Simulation summary

## amorphous Zn2SiO4, reaction Zn-O + CH3OH → Zn-OCH3 + H-O of one molecule with one Zn-O bond, at one 1.94 Å bond picked for a low transition state, with the attacked Zn bonded to 4 O, and the leaving O to 1 Si and 2 Zn at angles of 91° and 164° to the bond
r²SCAN+rVV10 results
remark: a learned potential made the glass; other bonds change too; counted from a lower form of the glass
ZPE correction to the energy of the reactant complex (relative to the isolated molecule and pristine glass): 0.11 eV